First-principles data

1. YPtZn (space group P-62m): DFT (r2SCAN) calculated fundamental gap including spin–orbit effects 0.00 eV
2. Pt5ZnAl2 (space group Cmmm, #65): DFT (r2SCAN) calculated fundamental gap including spin–orbit effects 0.00 eV
3. NiPd6Pt2 (space group C2/m, #12): DFT (r2SCAN) calculated fundamental gap including spin–orbit effects 0.00 eV
4. SrPtZn (space group Pnma, #62): DFT (r2SCAN) calculated fundamental gap including spin–orbit effects 0.00 eV